According to DFT (PBE), Ni7Sm4Ge6 [Im-3m, No. 229] has a lattice parameter along the a axis of 8.313 Å.
According to r²SCAN+D3(BJ), Mo4SSe7 [Pm, No. 6] (-1.5% biaxial strain in the (001) plane) has a lattice parameter along the a axis of 5.602 Å, a lattice parameter b of 3.235 Å, a unit-cell edge length c of 13.03 Å, a ρ of 6.814 g/cc, an average nearest-neighbor distance ⟨d_NN⟩ of 2.484 Å and a minimum first-shell coordination distance d_min of S of 2.394 Å.
According to DFT (PBE), TiVO4 [Cm] (+2.4% biaxial strain in the (010) plane) has a lattice parameter along the a axis of 12.41 Å, a lattice parameter b of 3.681 Å, a unit-cell edge length c of 6.696 Å, a ρ of 3.689 g/cc, an average nearest-neighbor distance ⟨d_NN⟩ of 1.832 Å and a minimum first-shell coordination distance d_min of V of 1.706 Å.
According to DFT (PBEsol), HfZrSiO6 [P2, No. 3] (at 0.5 GPa) has a lattice parameter along the a axis of 5.699 Å, a lattice parameter b of 6.382 Å, a unit-cell edge length c of 5.721 Å, a ρ of 3.523 g/cc, an average nearest-neighbor distance ⟨d_NN⟩ of 1.766 Å and a minimum first-shell coordination distance d_min of O of 1.627 Å.